DFT results

trigonal W₄SSe₇ (space group P3m1, No. 156), uniaxially strained by -1% along [112̄0] / PBE+D3(BJ) / hole effective mass mh* harmonically averaged over directions 1.007 mₑ / strain-induced change in total energy 1.299 meV atom⁻¹ / applied uniaxial stress (σ > 0 for tension) -2.078 GPa
Cd5HgS6 (space group P3m1), +2.25% shear strain between [0001] and [11-20] / r²SCAN / hole effective mass mh* harmonically averaged over directions 0.372 mₑ / strain-induced change in total energy 0.584 meV atom⁻¹ / τ 0.319 GPa